Computed values

MACE-MPA-0 (machine-learned potential) gives Ti2N2O (#9) a lowest zone-center optical phonon frequency (negative if imaginary) of 173.4 cm^-1.

SevenNet-0 (machine-learned potential) predicts that MnFeNi2 (P4/mmm) has a lowest zone-center optical phonon frequency (negative if imaginary) of 100.2 cm^-1.

Stillinger-Weber (force field) gives CdHgZn3S5 (#160) a lowest zone-center optical phonon frequency (negative if imaginary) of 42.45 cm^-1.

PET-OMat-S (machine-learned potential) predicts that Ti4CdAlC2 (#187) has a lowest zone-center optical phonon frequency (negative if imaginary) of 67.24 cm^-1.